the Re-Rh compound ReRh₂ (space group Cmcm, orthorhombic) (P = 7.5 GPa) was studied in DFT-r2SCAN, where its lowest optical phonon at the zone centre (negative if imaginary) equals 105.6 cm⁻¹.
Within TPSS, CaMn₂P₂ (calcium manganese phosphide) (space group P3̄m1, trigonal) (+0.75% [0001] uniaxial strain) (remark: doubtful) is found to have a volume of 16.9 Å³/atom.
Ga₂GeTe (space group I4̄2d, tetragonal) (+3% biaxial strain parallel to (001)) was studied in PET-OMat-S (machine-learned potential), where its volume equals 28.7 Å³/atom.
the Ru-Cu-Zn compound RuCuZn (space group P4/nmm, tetragonal) was studied in PET-MAD-S 1.6 (machine-learned potential), where its energy of formation equals -0.04 eV/atom.
Within DFT-HSE06, Sr2AuAs (space group R-3m) is found to have a calculated band gap of 0.64 eV.
Rb₅AuI₄ (rubidium gold iodide) (space group I4/mmm, tetragonal) (+1.5% biaxial (001) strain at constant perpendicular cell length) was studied in DFT-r2SCAN, where its energy relative to the unstrained cell equals 1.968 meV/atom and its mean in-plane stress, positive in tension equals 0.407 GPa.
Within DFT-HSE06, Nb₂CN (space group I4₁/amd, tetragonal) is found to have a calculated band gap of 0.00 eV.
Within BEEF-vdW, 3C-AlN (shear strain of +1.2% between the [001] and [110] directions) is found to have an energy relative to the unstrained cell of 0.883 meV/atom and a shear stress of 2.202 GPa.
Within DFT-r2SCAN, Sc2SbSe (space group P4/mmm) is found to have a density of 5.208 g/cm³, a mean distance to the nearest neighbour of 2.851 Å, a lattice constant a of 4.031 Å, a lattice constant c of 5.702 Å and a mean distance from the Sb site to its 6 nearest neighbours of 2.851 Å.
Within DFT-r2SCAN, In₄Ga₃P₃As₄ (space group R3m, rhombohedral) is found to have an energy of formation of -0.39 eV/atom.
TiNbWAl (space group P4mm) (at 7.5 GPa) was studied in DFT-r2SCAN, where its density of states within about 0.2 eV of the Fermi level equals 0.514 states/eV per atom and its mean Fermi velocity equals 2.914 10⁵ m/s.
the Mn-Co-Ni compound MnCoNi₄ (space group Pmm2, orthorhombic) (P = 10 GPa) was studied in DFT-PBEsol, where its volume equals 10.0 Å³/atom.
InGaAl2As2Sb2 (space group P2) was studied in DFT-r2SCAN (remark: doubtful), where its mean electron mass equals 0.15 m_e.
RePd₂PtO₆ (rhenium palladium platinum oxide) (space group Cmmm, orthorhombic) was studied in DFT-r2SCAN, where its energy of formation equals -0.65 eV/atom.
Within HISS, YScSbAsO₈ (space group I4̄m2, tetragonal) is found to have a hole mass (harmonic mean over directions) of 1.654 m_e, a shear modulus (Hill average) of 64.68 GPa, a Young's modulus (Hill average) of 170.8 GPa, an elastic constant C11 of 266.4 GPa, an elastic constant C12 of 79.64 GPa and an elastic constant C13 of 108.9 GPa.
Within DFT (LDA), the Zr-Cd-Ga compound ZrCdGa₂ (space group P4/mmm, tetragonal) (remark: doubtful: it includes the strain energy of another functional's geometry) is found to have an energy of formation of -0.44 eV/atom.
MnFeSe2 (space group P-4m2) was studied in DFT (LDA), where its density of states within about 0.2 eV of the Fermi level equals 0.860 states/eV per atom, its mean Fermi velocity equals 2.487 10⁵ m/s, its spin polarisation near the Fermi level equals 5.94 % and its largest spin moment on one atom equals 1.804 μB.
Sr₂HgO₃ (strontium mercury oxide) (space group R3̄m, rhombohedral) was studied in DFT (LDA) (remark: doubtful: it includes the strain energy of another functional's geometry), where its energy of formation equals -2.32 eV/atom.
Y5InN6 (space group P2/m) (+0.8% biaxial strain in the (010) plane) was studied in DFT-PBEsol, where its calculated band gap equals 0.56 eV.
Within DFT-HSE06, the Nb-In compound Nb₅In (space group P4/mmm, tetragonal) is found to have a volume of 18.4 Å³/atom.
MgHg3SeTe3 (space group R3m) was studied in DFT-r2SCAN, where its lowest optical phonon at the zone centre (negative if imaginary) equals 15.88 cm⁻¹.
Within r2SCAN+SOC, Cs₃RbBr₈ (cesium rubidium bromide) (space group Cm, monoclinic) (remark: doubtful) is found to have a hole mass (harmonic mean over directions) of 1.050 m_e.
Cu₂ZnSnSe₂S₂ (space group Fmm2, orthorhombic) (superlattice period 1 + 1) was studied in DFT-r2SCAN, where its highest zone-centre vibration of the computed cell equals 315.6 cm⁻¹.
Sr₂Ga₃Ge (strontium gallium germanide) (space group Pmm2, orthorhombic) was studied in DFT-r2SCAN, where its density of states within about 0.2 eV of the Fermi level equals 0.271 states/eV per atom, its Drude plasma energy (mean over directions) equals 3.100 eV and its resistivity times mean free path, ρλ (mean over directions) equals 30.94 10⁻¹⁶ Ω m².
Within DFT-HSE06, Sn2V2CGe3 (space group Pmm2) (on the lattice of Sn2Si2CGe3) (remark: doubtful: the cell isn't fully relaxed) is found to have a calculated band gap of 0.00 eV.
BeZnSn₂As₄ (beryllium zinc tin arsenide) (space group I4̄, tetragonal) was studied in DFT-HSE06, where its hole mass (harmonic mean over directions) equals 0.147 m_e.
Within CAM-B3LYP, Sr₃Ag₂Mg₂P₄ (strontium silver magnesium phosphide) (space group P3̄m1, trigonal) (+2% biaxial (101̄0) strain at constant perpendicular cell length) is found to have a calculated band gap of 3.35 eV.
AgK₂Rb₂F₅ (silver potassium rubidium fluoride) (space group C2/m, monoclinic) was studied in DFT-r2SCAN, where its static permittivity equals 7.3.
Zr₆ScGa₂O₃ (zirconium scandium gallium oxide) (space group C2/m, monoclinic) was studied in DFT-r2SCAN, where its mean distance from the O site to its 6 nearest neighbours equals 2.295 Å.
InSn (space group P63/mmc) was studied in DFT-HSE06, where its lowest optical phonon at the zone centre (negative if imaginary) equals 71.26 cm⁻¹.
Within DFT-PBEsol, TaGe2 (space group I4/mmm) (on the lattice of MoGe2) is found to have a resistivity times mean free path, ρλ (in the basal plane) of 11.91 10⁻¹⁶ Ω m² and a resistivity times mean free path, ρλ (along c) of 16.97 10⁻¹⁶ Ω m².
Within DFT-r2SCAN, CoGe2 (space group I4/mcm) is found to have a resistivity times mean free path, ρλ (along c) of 16.65 10⁻¹⁶ Ω m².